Computed values

At the HSE06 level, a Pt-for-Zn substitution (Pt_Zn) in B4 ZnO (M_tot = 1 μ_B at q = +1, M_tot = 0 μ_B at q = 0) (remark: the spin is unsure) shows a configuration-coordinate difference ΔQ between the q = +1 and q = 0 equilibrium geometries of 3.48 amu^½ Å and a largest single-atom relaxation between charge states +1 and 0 of 0.33 Å.